DFT results

RbInP₂O₇ (P2₁/c, #14) / r2SCAN meta-GGA / dE_g/dP 68.7 meV/GPa / calculated band gap volume deformation potential -3.52 eV / calculated logarithmic volume derivative of the minimum direct bandgap -3.02 eV / bulk modulus 51.3 GPa
Bi2Sn6Se9 (Cmcm) / r²SCAN+rVV10 / calculated electronic band gap 0.21 eV
Ta2MoTe6 (C2/m) / r²SCAN+rVV10 / density of states at the Fermi energy 0.27 per eV per atom
La4PS3 (Pm-3m) / r²SCAN+rVV10 / nearest-neighbour bond length d(La–P) 2.96 Å / nearest-neighbour bond length d(La–S) 2.96 Å
intermetallic ZrGa₃Al₂ (Cmmm, #65) / r2SCAN meta-GGA / ε″ (interband, 0.5 eV) 104 / ε″ (interband, 0.75 eV) 61 / ε″ (interband, 1 eV) 50 / ε″ (interband, 1.25 eV) 54 / ε″ (interband, 1.5 eV) 39 / ε″ (interband, 2 eV) 27
Ni₂PdSi₄ (nickel palladium silicide) (R3̄m, #166) / r2SCAN meta-GGA / C11 258 GPa / C12 156 GPa / C13 86.4 GPa / C33 359 GPa / C44 72.1 GPa / C14 9.5 GPa
intermetallic MgZrPtCu (F4̄3m, #216) / r2SCAN meta-GGA / heat of formation -0.65 eV/atom
intermetallic La₅Ir₃Al₂ (I2₁3, #199) / r2SCAN meta-GGA / bulk modulus B0 74 GPa
Tl₂Ba₂CuO₆ (thallium barium copper oxide) (Cmce, #64) / HSE06 hybrid DFT / maximum magnitude of the atomic-sphere moment μ(Cu) 0.65 μ_B
Na₃Ni₃IO₈ (R3̄m, #166) / r²SCAN+U / heat of formation -1.26 eV/atom
LaNiSnSi (lanthanum nickel tin silicide) (Cmcm, #63) / r2SCAN meta-GGA / heat of formation -0.77 eV/atom
L12 Cu₃Ag / r2SCAN meta-GGA / density of states at the Fermi energy 0.29 per eV per atom